First-principles data

zincite (zinc oxide), Zr_{Zn} center, charge +2, atom: Zn with 4 O at 1.93 to 2.08 Å, 3.3 Å from the defect by PBEsol ΔSCF on r2SCAN geometries (remark: such values missed their lab check, which had only other elements) → Zn 2p core-level shift relative to the perfect crystal 0.99 eV
single Al adatom on the Al-terminated (111) surface of C15-Al2Sc, bulk-terminated, minimum-surface-energy termination by DFT-r2SCAN (remark: not checked against measurements; uses lower magnetic states in which it wasn't relaxed) → attempt frequency (Vineyard) 3.3 THz, imaginary-mode frequency magnitude νi at the TS 1.7 THz
α-cristobalite SiO2(101) surface with 4.9 NH2/nm², band of the symmetric N-H stretch of weakly hydrogen-bonded NH2 bonded to Si (the higher in wavenumber of 2 such; 3 modes per cell) at the reacting site before the step N-H* + HfCl4 → N-HfCl3* + HCl, computational cell 1.6 nm² in area by HSE06-D3(BJ) (remark: not checked against measurements; one of several forms of this termination) → surface-normal component of the infrared intensity per cell 2.7 km/mol
the gas-phase dissociative ionization e⁻ + AlMe2(OCH2CF3) → AlMe(OCH2CF3)⁺ (rearranged) + CH3 + 2 e⁻ by ωB97M-V//ωB97X-D3(BJ) (remark: not checked against measurements) → thermodynamic energy threshold E_thr at 0 K 9.59 eV
8-formula-unit anatase TiO2 cell containing 2 Sr_Ti and 2 oxygen vacancies (V_O), energetically most favorable arrangement found, stress-free (P-1), referred to the ideal anatase cell with a ≤ b by PBEsol on r2SCAN+rVV10 geometries (remark: not checked against measurements; the anatase cell is probably only metastable; the anatase cell is partly reconstructed) → ⟨Z*aa⟩ of O -2.50 e, ⟨Z*bb⟩ of O -2.23 e, mean cc component of the Born effective charge tensor of O -2.55 e
gaseous GeH2Br2, name: dibromogermane by PBE0-D3(BJ)//ωB97X-D3(BJ) (remark: not checked against measurements) → adiabatic ionization energy (AIE) 9.94 eV, electron affinity E(optimized neutral) − E(optimized anion) 1.31 eV, anion vertical electron detachment energy (VEDE) 2.95 eV
diamond cubic Si (Fd-3m), interstitial Cl, charge +1, no free-carrier scattering, 1e20 defects/cm³ by PBEsol (partly with r2SCAN force constants) + T-matrix and Boltzmann transport (remark: the same calculation in r2SCAN missed its lab check on dopants that give free carriers; from a small supercell, whose images affect the defect strongly; rough, as an atom is too loosely held to be harmonic) → mean defect scattering rate of 1 THz phonons 0.095 ns⁻¹, mean defect scattering rate of 1.5 THz phonons 77 ns⁻¹, mean defect scattering rate of 2 THz phonons 2.5 ns⁻¹, mean defect scattering rate of 3 THz phonons 68 ns⁻¹, mean defect scattering rate of 4 THz phonons 91 ns⁻¹, mean defect scattering rate of 6 THz phonons 71 ns⁻¹
N atom adsorbed on the amorphous HfO2 surface at 6.7 OH/nm², adsorbate surface density 0.84 × 10¹⁸ m⁻² by HSE06-D3//r2SCAN+rVV10 (remark: not checked against measurements; one small patch, and a learned potential made the glass; a bond of the surface opens) → energy of adsorption, negative when adsorption is favorable -1.70 eV, E_ads (vs. ½ N2) 3.21 eV
reaction SbH2(NH2)(g) + e⁻ → SbH(NH2)(g) + H⁻(g) by B2GP-PLYP-D3(BJ)//ωB97X-D3(BJ) (remark: not checked against measurements) → thermodynamic energy threshold E_thr at 0 K 2.09 eV
α-Al2O3 (R-3c), interstitial Co, net spin 0 μB at charge +3 and 1 μB at charge +2, in a metastable form at charge +2 by DD-r2SCAN (remark: a lower electronic state was found; such barriers missed their lab check, and real ones can be far lower) → classical h⁺ capture barrier (CCD curve crossing, q_initial = +2) 0.28 eV, Marcus barrier for hole capture in charge state +2 0.21 eV
an isolated pair of neutral Y and Sn atoms, lowest electronic state found by scalar-relativistic r2SCAN → ΔE from the lowest to the next-lowest electronic configuration found at R = 0.3 Å 0.38 eV, ΔE from the lowest to the next-lowest electronic configuration found at R = 0.4 Å 0.68 eV, ΔE from the lowest to the next-lowest electronic configuration found at R = 0.45 Å 0.63 eV, ΔE from the lowest to the next-lowest electronic configuration found at R = 0.5 Å 0.87 eV, ΔE from the lowest to the next-lowest electronic configuration found at R = 0.6 Å 0.19 eV, ΔE from the lowest to the next-lowest electronic configuration found at R = 0.7 Å 0.39 eV
H2O(a) + Cl(a) → HCl(a) + OH(a) step at the silicon-terminated (011) plane of the MnP-type phase of RhSi (indexed with b < a < c) by rev-vdW-DF2 (remark: not checked against measurements) → ΔEr (each adsorbed species calculated separately) 0.45 eV
wurtzite GaN with Sc on 50% of the cation sites, (0001) film at 0% biaxial strain, one quasi-random Ga24Sc24N48 cell by DFT-r2SCAN (remark: not checked against measurements) → longitudinal wave velocity along the c axis at constant electric displacement 6.62 km s⁻¹
fluorinated β-Ga2O3(010), θ(F) = 11.6 nm⁻², ligand transfer F* + TiCl4 → Cl* + TiFCl3, which hands Cl to a top Ga atom (originally bonded to 3 F and 2 O; already with 1 Cl in place of as many F), periodic surface cell, 1.37 nm² in area by r2SCAN+rVV10 (remark: not checked against measurements; the ligand ends on another atom; the surface is metastable, as it has a lower form) → ΔEr from isolated reactants to desorbed products -0.54 eV, product desorption energy 0.89 eV
interstitial O in a non-crystalline In-Ga-Zn mixed oxide (In:Ga:Zn = 3:1:1 by moles of metal) by HISS (remark: a learned potential made the glass; not checked against measurements, and a related check on crystals missed) → SD of the (0/-2) CTL over sites 0.30 eV, site-to-site standard deviation of the charge transition level ε(0/-2) relative to the VBM 0.29 eV
m-zirconia, La_{Zr}-H_{i}, charge 0, C1 symmetry, local vibrational mode: the 2nd highest of 2, a bend or wag of H across its bond to O by HSE06 at r2SCAN's lattice (remark: the structure may be metastable in r2SCAN) → harmonic wavenumber 1087 cm^-1
clean tungsten (110) surface, reaction HfCp2Me2 → Hf(C5H5)2Me* + Me* (HfCp2Me2 = bis(cyclopentadienyl)dimethylhafnium) at a full inhibitor layer of ethanol (bound by EtOH → C2H5O* + ½ H2; 6.7 per nm²), 1.48 nm² slab cell, gas phase at 10 Pa by transition-state theory on rev-vdW-DF2//r2SCAN+rVV10 (remark: not checked against measurements; a product has no bond to the surface, and might desorb; its electronic state is in doubt; the inhibitors move aside, over an unknown barrier; with estimated vibrations) → log10 of net reaction events per site per second at 150 °C, disregarding competing reactions -40.0, log10 of net reaction events per site per second at 250 °C, disregarding competing reactions -33.1, log10 of net reaction events per site per second at 350 °C, disregarding competing reactions -28.4
amorphous In-Ga-Zn oxide (In:Ga:Zn = 2:2:1), Zn atom (bonded to 5 O; 2.91 Å from the defect) at interstitial H (charge -1; as a hydroxyl; nearest metals Ga at 2.3 Å, Ga at 2.8 Å, In at 2.9 Å, Zn at 2.9 Å and In at 3.3 Å) by HSE06 on r2SCAN geometries (remark: such values missed their lab check; a learned potential made the glass; metals trap two of the electrons, and in HSE06 such forms are almost never as stable as charge +1; includes a lasting rearrangement of the glass) → electric quadrupole interaction constant C_Q(⁶⁷Zn) -20.7 MHz
R3m InGaZnO4 with 25% of the In atoms replaced by La (3.1×10²¹ cm⁻³), Ga and Zn ordered into separate layers, periodic impurities in the neutral charge state, lattice vectors from r2SCAN before doping, SOC off by HSE06 on r2SCAN geometries (remark: not checked against measurements) → electron–dopant scattering potential (rms matrix element × cell volume) for states 1.12 Å⁻¹ apart and 2.69 eV from the band edge 19 eV Å³
clean copper (111) surface, reaction HfCp(NMe2)3 → C11H22HfN3* + H* (by C-H scission; HfCp(NMe2)3 = (cyclopentadienyl)tris(dimethylamido)hafnium) at a full inhibitor layer of pyridine (bound by pyridine → C5H4N* + ½ H2; 4.7 per nm²), 1.48 nm² of surface per supercell by r2SCAN+rVV10 (remark: the inhibitors move aside, over an unknown barrier) → Bader charge of the reacting Cu atom at the transition state 0.09 e, Bader charge of the reacting C atom at the transition state 0.48 e, Bader charge of the reacting H atom at the transition state -0.21 e
aqueous half-reaction [TiO(OH)3]⁻ + 2 H2O + H⁺ + e⁻ ⇌ [Ti(OH)4(H2O)2]⁻ by ωB97M-V/SMD//B3LYP-D4 with 12 explicit outer waters (remark: the method's mean absolute error on like measurements is 0.19 V) → standard reduction potential vs. SHE -0.32 V
the reaction SiH3N(C(CH3)(NCH3))(CH3)* → Me-amd* + SiH3* on Ni/Si-terminated NiSi(111), Me-amd: N,N'-dimethylacetamidinate by harmonic transition-state theory on optB88-vdW//rev-vdW-DF2 (remark: the same calculation in rev-vdW-DF2 missed its lab check on barriers; it probably has a faster way to split) → log10(k1/s⁻¹), forward step, T = 200 °C 6.6, log10(k1/s⁻¹), forward step, T = 300 °C 7.7, log10(k1/s⁻¹), forward step, T = 400 °C 8.6, log10(k_rev/s⁻¹) at 300 °C, per site at unit coverages 1.0, reactive sticking coefficient at 300 °C (log10) 0.0
a-In-Ga-O (cation ratio In:Ga = 2:1), O atom (bonded to 2 In and 2 Ga at 1.83 to 2.62 Å), defect-free, melt-quenched sample 1 by HSE06 on r2SCAN geometries (remark: such values missed their lab check; a learned potential made the glass) → nuclear quadrupole coupling constant C_Q of ¹⁷O 4.32 MHz
Sc,F-codoped polar orthorhombic HfO2 (Pca2₁) with Sc on 12.5% of cation sites and F on 6.25% of anion sites, at zero stress, single quasirandom Hf28Sc4O60F4 supercell without domain walls, tensor axes: 1 long axis, 3 along P (P = 0 in fluorite) by DFT-r2SCAN (remark: not checked against measurements) → stress-form piezoelectric constant (e33) -1.08 C/m², stress-form piezoelectric constant (e31) -1.70 C/m², stress-form piezoelectric constant (e32) -1.38 C/m², stress-form piezoelectric constant (e15) -0.33 C/m², stress-form piezoelectric constant (e24) 0.50 C/m²
amorphous InGaZnO4 (a-InGaZnO4), O atom (bonded to 1 In, 1 Ga and 1 Zn; 3.03 Å from the defect) at an O vacancy holding one H (charge -1; as H on metal; the missing O was bonded to 2 In, 1 Ga and 1 Zn; nearest metals In at 2.1 Å, Ga at 2.1 Å, Zn at 2.2 Å, In at 2.3 Å and Zn at 3.3 Å) by DFT-r2SCAN (remark: not checked against measurements; a learned potential made the glass; it may ionize in a larger cell; metals trap two of the electrons, and in HSE06 such forms are almost never as stable as charge +1; without the cell's charged background, about 0.2 eV higher per unit of positive charge; with the core hole its sign may differ) → O 1s BE shift (initial state only) vs. mean O BE of the defect-free film -0.46 eV, initial-state ΔBE(O 1s) vs. the same atom without the defect 0.21 eV
CH3CH(CH3)CH3* → CH3CH(CH2)CH3* + H* on the Al-terminated Al3Ta(110) surface by optB88-vdW//rev-vdW-DF2 (remark: not checked against measurements) → ΔEr (each adsorbed species calculated separately) 0.57 eV
penetration of atomic fluorine into the silicon-terminated (111) surface of CoSi2, F areal density 2.0 nm⁻², from the energetically preferred site in the top 2.58 Å to that 2.58–5.16 Å below the surface by RPBE + harmonic transition-state theory on rescaled rev-vdW-DF2 geometries and vibrations (remark: not checked against measurements; the thin clean slab is slightly more stable with its upper planes slid) → log₁₀ k (T = 200 °C, k in s⁻¹) 6.8, log₁₀ k (T = 300 °C, k in s⁻¹) 7.9, log₁₀ k (T = 400 °C, k in s⁻¹) 8.6
one Cr atom on free-standing monolayer h-BN with a four-atom hole (one N and its three neighbours) whose 6 rim atoms each carry one H by HSE06+rVV10 on r2SCAN+rVV10 geometries (remark: the same calculation in r2SCAN+rVV10 missed its lab check) → Eb at the lowest-energy site, relative to the free atom (positive = bound) 0.23 eV, ΔETS for atom permeation, referenced to the gas-phase atom 0.98 eV, energy relative to an adatom on the pristine sheet at its deepest site -0.04 eV, saddle-point energy for permeation through the sheet, relative to an adatom on the pristine sheet 1.17 eV
single gas-phase pair of neutral Ni and Br atoms, lowest state found, impact parameter b = 0, vs. Ecm by scalar-relativistic ωB97M-V (remark: not checked against measurements) → minimum internuclear distance at a collision energy of 1000 eV 0.575 Å, minimum internuclear distance at a collision energy of 3000 eV 0.3999 Å
3-atom Mo cluster on bare C54-TiSi2(001), lowest-energy isomer identified, without surface reaction by RPBE (remark: the same calculation in r2SCAN+rVV10 missed its lab check; rests on an intact structure that is metastable against reacting with the surface; the thin slab distorts; the surface is metastable, as it has a lower form) → energy per atom to break the cluster up completely into isolated adatoms on the surface 0.53 eV, energy required to detach a single atom from the cluster onto the bare surface as an isolated adatom 0.89 eV, energy per atom relative to the bulk metal 1.31 eV, binding energy per atom relative to free atoms (positive = bound) 4.34 eV
antipolar orthorhombic (Pbca) Hf0.5Zr0.5O2 with Al on 12.5% of the cation sites, Ti on 6.25% of the cation sites and compensating vacancies on 3.12% of the O sites, stress-free, one quasi-random Hf13Zr13Al4Ti2O62 cell by DFT-PBEsol (remark: not checked against measurements) → short lattice constant of the pseudocubic cell 5.003 Å, median of the three pseudocubic lattice parameters 5.015 Å, longest pseudocubic lattice parameter 5.148 Å
the transition state for diffusion of C into the Rh(111) surface, 1.8 C atoms/nm², between its most stable site on the surface and that up to 2.15 Å deep by rev-vdW-DF2 → C vibrational frequency (lower of two transverse modes, frozen lattice) 559 cm^-1, frequency ν of the stiffer of the two C vibrations perpendicular to the diffusion path, host held fixed 828 cm^-1